Simulation summary

Q: What does rev-vdW-DF2 give for cyclo[CCHCHCHCH]* + * → cyclo[CCCHCHCH]* + H* over Ir(100) (remark: this method missed its lab check)?
A: The forward barrier Ea,fwd, referenced to the adsorbed reactant is 0.54 eV.